uncovered (100) face of copper, surface Cu atom (bonded to 8 Cu, and to Cl of the adsorbate; 0.1 Å above the adsorbate-free surface's top heavy atom; one of 3 alike) beside reacted SiHCl3 (split into Cl2HSi (on Cu) and Cl (on Cu)), 0.99 nm⁻² coverage
functional: r2SCAN+rVV10
remark: other products may be lower
minimum Cu–Cu bond length: 2.48 angstrom
maximum bond distance r<sub>max</sub>(Cu–Cu): 2.64 angstrom
surface–adsorbate Cu–Cl bond length: 2.42 angstrom